Simulation summary

crystal  system  method  remark  result
amorphous SiO2 with 4.1×10¹⁴ OH/cm²  reaction [CH3O3S]* + HfCp(NMe2)3 → NMe2* + [CH3O3S]Hf(C5H5)(NMe2)2 (HfCp(NMe2)3 = (cyclopentadienyl)tris(dimethylamido)hafnium) at a full inhibitor layer of methanesulfonic acid (bound by MeSO3H + OH* → CH3SO3* + H2O; 3.4 per nm²), less one molecule per cell,, 1.45 nm² surface unit cell, gas-phase pressure of 10 Pa  transition-state theory on rev-vdW-DF2//r²SCAN+rVV10  not checked against measurements; one patch of a glass that a learned potential made; the slab has a lower form; with estimated vibrations  log10 of the net rate per site in s⁻¹, ignoring competing reactions (150 °C) -10.1; log10 of the net rate per site in s⁻¹, ignoring competing reactions (250 °C) -9.5; log10 of the net rate per site in s⁻¹, ignoring competing reactions (350 °C) -9.0
amorphous Al2O3 with 7.2×10¹⁴ OH/cm²  reaction MoCl5 → MoCl4* + Cl* at a full inhibitor layer of ethanol (bound by EtOH + OH* → C2H5O* + H2O; 5.4 per nm²), 1.11 nm² surface unit cell, gas-phase pressure of 10 Pa  transition-state theory on rev-vdW-DF2//r²SCAN+rVV10  not checked against measurements; from a constrained structure, not a true saddle; one patch of a glass that a learned potential made; the product can fall back, so it assumes a further step that takes 1 s; the slab has a lower form; the top may be a constrained point on the way into the layer; with estimated vibrations  log10 of the net rate per site in s⁻¹, ignoring competing reactions (250 °C) -19.4; log10 of the net rate per site in s⁻¹, ignoring competing reactions (400 °C) -18.2; log10 of the net rate per site in s⁻¹, ignoring competing reactions (550 °C) -17.4
Ru (0001), bare  reaction [C6H17N2Si]* + HfCp2Cl2 → Cl* + [C6H17N2Si]Hf(C5H5)2Cl* (HfCp2Cl2 = dichlorobis(cyclopentadienyl)hafnium) at a full inhibitor layer of bis(dimethylamino)dimethylsilane (bound by SiMe2(NMe2)2 → SiC6H17N2* + ½ H2; 1.9 per nm²), 1.57 nm² surface unit cell, gas-phase pressure of 10 Pa  transition-state theory on rev-vdW-DF2//r²SCAN+rVV10  not checked against measurements; from a constrained structure, not a true saddle; the product can fall back, so it assumes a further step that takes 1 s; the true top may be higher; with estimated vibrations  log10 of the net rate per site in s⁻¹, ignoring competing reactions (150 °C) -19.8; log10 of the net rate per site in s⁻¹, ignoring competing reactions (250 °C) -18.3; log10 of the net rate per site in s⁻¹, ignoring competing reactions (350 °C) -17.7
Cu (111), bare  reaction Hf(NMe2)4 → Hf(NMe2)3* + NMe2* (Hf(NMe2)4 = tetrakis(dimethylamido)hafnium) at a full inhibitor layer of 1-octanethiol (bound by OctSH → C8H17S* + ½ H2; 6.1 per nm²), 1.48 nm² surface unit cell, gas-phase pressure of 10 Pa  transition-state theory on rev-vdW-DF2//r²SCAN+rVV10  not checked against measurements; a structure isn't fully relaxed; a surface atom is drawn up, over an unknown barrier; from a constrained structure, not a true saddle; its electronic state is in doubt; the final products' energy is unknown; with estimated vibrations  log10 of the net rate per site in s⁻¹, ignoring competing reactions (150 °C) -46.8; log10 of the net rate per site in s⁻¹, ignoring competing reactions (250 °C) -38.9; log10 of the net rate per site in s⁻¹, ignoring competing reactions (350 °C) -33.5
bare W(110)  reaction SiH2I2 → SiH2I* + I* at a full inhibitor layer of (dimethylamino)trimethylsilane (bound by SiMe3(NMe2) → SiC5H14N* + ½ H2; 2.0 per nm²), less one molecule per cell,, 1.48 nm² cell, gas at 10 Pa  transition-state theory on optB88-vdW//r²SCAN+rVV10  not checked against measurements; an upper limit; other bonds change too; with estimated vibrations  log10 of the net rate per site in s⁻¹, ignoring competing reactions (250 °C) 4.1; log10 of the net rate per site in s⁻¹, ignoring competing reactions (400 °C) 4.1; log10 of the net rate per site in s⁻¹, ignoring competing reactions (550 °C) 4.0
amorphous TiO2 with 4.1 OH per nm²  reaction O-H* + MoOCl4 → O-MoOCl3* + HCl, 1.46 nm² cell, gas at 10 Pa  transition-state theory on r²SCAN+rVV10  this method missed its lab check on sticking probabilities; a lower path may exist; one patch of a glass that a learned potential made; with estimated vibrations  log10 of the net rate per site in s⁻¹, ignoring competing reactions (150 °C) 4.2; log10 of the net rate per site in s⁻¹, ignoring competing reactions (250 °C) 4.1; log10 of the net rate per site in s⁻¹, ignoring competing reactions (350 °C) 4.0; log10 of the net rate per site in s⁻¹, ignoring competing reactions (450 °C) 3.6
hydroxylated monoclinic ZrO2 (-111) surface with a bridging OH density of 4.5 nm⁻²  reaction O-H* + Hf(MeCp)2Me(OMe) → O-Hf(MeCp)2Me* + MeOH (Hf(MeCp)2Me(OMe) = methoxo(methyl)bis(methylcyclopentadienyl)hafnium), 1.33 nm² surface unit cell, gas-phase pressure of 10 Pa  transition-state theory on HSE06-D3(BJ)//r²SCAN+rVV10  r2SCAN+rVV10 missed its lab check on sticking probabilities; a lower path may exist; includes a rearrangement of the surface  log10 of the net rate per site in s⁻¹, ignoring competing reactions (150 °C) 4.1; log10 of the net rate per site in s⁻¹, ignoring competing reactions (250 °C) 4.1; log10 of the net rate per site in s⁻¹, ignoring competing reactions (350 °C) 4.0; log10 of the net rate per site in s⁻¹, ignoring competing reactions (450 °C) 3.9
non-crystalline Si3N4 with 4.3 surface NH2 and 4.3 surface NH per square nanometer  reaction N-H* + Ru(EtCp)2 → N-Ru(EtCp)* + EtCpH (Ru(EtCp)2 = bis(ethylcyclopentadienyl)ruthenium) at a full inhibitor layer of CF3COOH (bound by CF3COOH + NH2* → C2O2F3* + NH3; 3.4 per nm²), 1.16 nm² surface unit cell, gas-phase pressure of 10 Pa  transition-state theory on r²SCAN+rVV10  not checked against measurements; its edge-sharing tetrahedra may be unusually reactive; one patch of a glass that a learned potential made; the slab has a lower form; with estimated vibrations  log10 of the net rate per site in s⁻¹, ignoring competing reactions (150 °C) -39.5; log10 of the net rate per site in s⁻¹, ignoring competing reactions (250 °C) -32.3; log10 of the net rate per site in s⁻¹, ignoring competing reactions (350 °C) -27.3
Mo (110), bare  reaction MoOCl4 → MoOCl3* + Cl* at a full inhibitor layer of aniline (bound by aniline → C6H6N* + ½ H2; 2.6 per nm²), 1.54 nm² surface unit cell, gas-phase pressure of 10 Pa  transition-state theory on rev-vdW-DF2//r²SCAN+rVV10  not checked against measurements; each molecule is taken to wait as the bound ion; from a constrained structure, not a true saddle; the adsorbed precursor is ionized, so this holds only at about one per cell; the inhibitors move aside, over an unknown barrier; the product can fall back, so it assumes a further step that takes 1 s; the top may be a constrained point on the way into the layer; with estimated vibrations  log10 of the net rate per site in s⁻¹, ignoring competing reactions (250 °C) -9.3; log10 of the net rate per site in s⁻¹, ignoring competing reactions (400 °C) -7.3; log10 of the net rate per site in s⁻¹, ignoring competing reactions (550 °C) -6.4